## Si(100)-(2×1), with one H on each dimer atom, etch step (*Si)2(*SiH)SiF + HF(g) → (*Si)(*SiH)SiF2 + *SiH (HF breaking the Si-Si back bond; doped with As; As in place of a subsurface Si, two bonds from the site), 1.18 nm² cell
r2SCAN+rVV10 results
remark: a state is metallic, and so sensitive to the k-mesh
zero-point correction to the activation barrier (from the adsorbed state): -0.16 eV
zero-point correction to the transition-state energy (relative to the separated reactants): -0.09 eV
zero-point correction to the adsorption energy before reaction: 0.07 eV

## gas-phase dissociation Te(tBu)F → TeF + tBu
CCSD(T)//ωB97X-D3(BJ) results
remark: not checked against measurements
bond dissociation energy at 0 K: 2.17 eV

## neutral Si atom interacting with a neutral V atom in vacuum, lowest electronic state found, spin-unrestricted
scalar-relativistic Hartree-Fock results
remark: unlike r2SCAN's
net number of unpaired spins (0.4 Å apart): 3
net number of unpaired spins (0.45 Å apart): 3
net number of unpaired spins (0.6 Å apart): 3
net number of unpaired spins (0.8 Å apart): 5
net number of unpaired spins (0.9 Å apart): 5

## zinc-blende aluminium arsenide, Si_Al center, charge +1, no free-carrier scattering, 1e20 defects/cm³
r2SCAN + T-matrix and Boltzmann transport results
remark: this method missed its lab check on dopants that give free carriers; the defect's scattering is probably a little low
lattice thermal conductivity at 300 K (free paths limited by boundaries to 20 nm): 8.53 W/(m K)
lattice thermal conductivity at 300 K (free paths limited by boundaries to 100 nm): 22.5 W/(m K)
lattice thermal conductivity at 300 K (free paths limited by boundaries to 1000 nm): 51.0 W/(m K)

## CNCO(ads) → CN(ads) + CO(ads) on Ru(10-15)
harmonic transition-state theory on RPBE//rev-vdW-DF2 results
remark: no saddle was found on the path
log10 of the forward rate constant in s⁻¹ (200 °C): 13.0
log10 of the forward rate constant in s⁻¹ (300 °C): 13.1
log10 of the forward rate constant in s⁻¹ (400 °C): 13.1
log10 of the backward rate constant in s⁻¹ (300 °C, per site at unit coverages): 2.3

## P21/c HfO2 with 12.5% of the cations replaced by Y, charge-balanced by O vacancies at 3.12% site concentration, stress-free, one quasi-random Hf28Y4O62 cell
LDA results
remark: not checked against measurements
mean optical permittivity: 4.83

## wurtzite AlN alloyed with Sr and Ge at 4.17% and 4.17% of the cation sites, respectively, stress-free, one quasi-random Al44Sr2Ge2N48 cell
r2SCAN+rVV10 results
effective coordination number of N: 3.8
mean bond length of N: 1.895 Å

## polar orthorhombic (Pca21) ZrO2 with uncompensated vacancies on 3.12% of the O sites, (111) film at -2% biaxial strain, Zr32O62 cell
r2SCAN+rVV10 results
mean Bader charge of Zr: 2.61 e
mean Bader charge of O: -1.35 e